We ran harmonic transition-state theory on optB88-vdW//rev-vdW-DF2 on the formation of C* and O* from CO* on Mo(110) already covered by 12.5 CO per nm² (slab area 1.12 × 10⁻¹⁴ cm² per cell) (remark: the same calculation in rev-vdW-DF2 missed its lab check on clean surfaces' barriers; the barrier may be too high, as the path starts above the reactants' lowest state) and found that its log10 of the forward rate constant in s⁻¹ (200 °C) is -5.5, its log10 of the forward rate constant in s⁻¹ (300 °C) is -2.4, its log10 of the forward rate constant in s⁻¹ (400 °C) is -0.2, its log10 of the backward rate constant in s⁻¹ (300 °C, per site at unit coverages) is -6.6 and its log10 of the reaction probability per collision from the gas (300 °C, if the layer doesn't block it) is -11.3.
When the elementary step CCHCH$_{2}$CCCHCHC* → CCH$_{2}$CHC* + CCHCHC* over Ru(0001) in the presence of 2.0 preadsorbed CN species per nm² (slab area 1.02 × 10⁻¹⁴ cm² per cell) is calculated with harmonic transition-state theory on r2SCAN+rVV10//rev-vdW-DF2 (remark: the same calculation in rev-vdW-DF2 missed its lab check on clean surfaces' barriers; close to its periodic image, so may depend on the cell's size), the log10 of the forward rate constant in s⁻¹ (200 °C) is 4.1, the log10 of the forward rate constant in s⁻¹ (300 °C) is 5.7, the log10 of the forward rate constant in s⁻¹ (400 °C) is 6.8 and the log10 of the backward rate constant in s⁻¹ (300 °C, per site at unit coverages) is 0.6.
We ran harmonic transition-state theory on optB88-vdW//rev-vdW-DF2 on the reaction CH$_{2}$CH(CH)O* + O* → CH$_{2}$CH(C)O* + OH* on the Rh(211) surface (remark: the same calculation in rev-vdW-DF2 missed its lab check on barriers) and found that its log10 of the forward rate constant in s⁻¹ (200 °C, per site at unit coverages) is -0.6, its log10 of the forward rate constant in s⁻¹ (300 °C, per site at unit coverages) is 1.8, its log10 of the forward rate constant in s⁻¹ (400 °C, per site at unit coverages) is 3.5 and its log10 of the backward rate constant in s⁻¹ (300 °C, per site at unit coverages) is -3.1.